Task: estimate the ωB97M-V/SMD//B3LYP-D4 with no outer waters result for the water-solvated [VO(C6H4O2)(H2O)3] complex (distorted octahedral, doublet, ligand bound by 2 phenolic O; ligand, in any protonation state: catecholate).
Answer: net atomic charge of vanadium from intrinsic atomic orbitals 1.41 e, total IAO partial charge on catecholate -1.21 e, average intrinsic atomic orbital (IAO) charge per coordinated water molecule 0.14 e, IAO charge on the oxo ligand -0.62 e, most positive IAO partial charge among the hydrogen atoms 0.442 e and V atomic spin density 1.11

Q: What does ωB97M-V/SMD//B3LYP-D4 with no outer waters give for [VF5(OH)]2− in water (octahedrally coordinated, doublet spin state)?
A: The net atomic charge of vanadium from intrinsic atomic orbitals is 1.69 e, the mean q_IAO per F ligand is -0.64 e, the IAO partial charge of the OH ligand is -0.51 e, the most positive IAO partial charge among the hydrogen atoms is 0.379 e and the V atomic spin density is 0.97.